Computed values

As₃₃Ge₃₆Se₃₁ glass by r²SCAN with HSE06's shift (remark: a learned potential made the glass) => refractive index at 1550 nm 3.917
amorphous Ge38Sb25Se37 by r²SCAN with HSE06's shift (remark: a learned potential made the glass) => refractive index at 1550 nm 4.532
amorphous Si34Ge33Se33 by r²SCAN with HSE06's shift (remark: a learned potential made the glass) => refractive index at 1550 nm 3.383
As₉Se₉₁ glass by r²SCAN with HSE06's shift (remark: a learned potential made the glass) => refractive index at 1550 nm 2.638
Ge₁₂Se₈₈ glass by r²SCAN with HSE06's shift (remark: a learned potential made the glass) => refractive index at 1550 nm 2.534
Ge₁₆Se₆₅Si₁₉ glass by r²SCAN with HSE06's shift (remark: a learned potential made the glass) => refractive index at 1550 nm 2.254
Ge₁₉Se₇₆Sn₅ glass by r²SCAN with HSE06's shift (remark: a learned potential made the glass) => refractive index at 1550 nm 2.528
As₂₅S₅Se₇₀ glass by r²SCAN with HSE06's shift (remark: a learned potential made the glass) => refractive index at 1550 nm 2.782
Sb₄₇Se₃₃Te₂₀ glass by r²SCAN with HSE06's shift (remark: a learned potential made the glass) => refractive index at 1550 nm 4.492
As₂₁Ga₁₆Ge₂₄Se₃₉ glass by r²SCAN with HSE06's shift (remark: a learned potential made the glass) => refractive index at 1550 nm 3.402
Ge₂₇S₂₂Se₂₀Te₃₁ glass by r²SCAN with HSE06's shift (remark: a learned potential made the glass) => refractive index at 1550 nm 2.862
As₃₈Ge₃₂Te₃₀ glass by r²SCAN with HSE06's shift (remark: a learned potential made the glass) => refractive index at 1550 nm 4.305
Ge₂₂Sb₂₂Te₅₆ glass by r²SCAN with HSE06's shift (remark: a learned potential made the glass) => refractive index at 1550 nm 4.992
As₈Ge₂₈Se₄₀Si₂₄ glass by r²SCAN with HSE06's shift (remark: a learned potential made the glass) => refractive index at 1550 nm 3.197
amorphous Ga29Ge12Te59 by r²SCAN with HSE06's shift (remark: a learned potential made the glass) => refractive index at 1550 nm 3.500
Ge₁₃Sb₃₃Te₅₄ glass by r²SCAN with HSE06's shift (remark: a learned potential made the glass) => refractive index at 1550 nm 5.160